Compound  Symmetry  System  Theory  Remark  Result
Bi2AlIn  P-4m2  -  GGA-PBEsol  without LO-TO splitting  maximum zone-center phonon frequency (no LO-TO splitting) 286 cm-1
HfSe2 (hafnium(IV) selenide)  R-3m  at 1 GPa  r²SCAN+D3(BJ)  -  lowest zone-center optical phonon frequency (negative if imaginary) 106.3 cm-1; average lattice thermal conductivity at 300 K 9.177 W/(m·K); phonon thermal conductivity perpendicular to the c-axis at 300 K 12.35 W/(m·K); κL along the c axis at 300 K 2.829 W/(m·K); directionally averaged lattice thermal conductivity at 300 K without isotope scattering 9.269 W/(m·K)
CuV2C  R-3m  on the lattice of V2RhC  r²SCAN+SOC  -  D(E) averaged from about 0.2 eV below to about 0.2 eV above EF 0.738 states/eV per atom; Fermi-surface average of vF 2.897 10⁵ m/s
ScRbF2BrCl  I4/mmm  -  HSE  -  formation energy per atom -3.03 eV per atom
AlInSi2S6  Cm  -  rVV10  -  electron effective mass m* 0.49 m₀
Al4Ga2Sr  Cmmm  -  r²SCAN+SOC  -  formation energy per atom -0.24 eV per atom
Cu2Ni3Ge  Cmmm  -  GGA-PBEsol  -  atomic volume 11.1 Å³/atom
CaBiS2Cl  C2/m  -  HSE  -  electron effective mass m* 0.39 m₀
BiLaO2Se  I4mm  -  GGA-PBEsol  -  lowest zone-center optical phonon frequency (negative if imaginary) 65.50 cm-1
Mo2V5  R-3m  on the lattice of Nb5Mo2  PET-OMat-S (machine-learned potential)  without LO-TO splitting  maximum zone-center phonon frequency (no LO-TO splitting) 167 cm-1
Na2Bi2O2SSe  P4mm  +0.75% uniaxial strain along [001]  r²SCAN+D4  -  strain energy 0.258 meV/atom; uniaxial stress σ (positive in tension) 0.583 GPa
BaCuSn3  I4mm  +1% biaxial strain in the (100) plane  HSE  without LO-TO splitting  maximum zone-center phonon frequency (no LO-TO splitting) 164 cm-1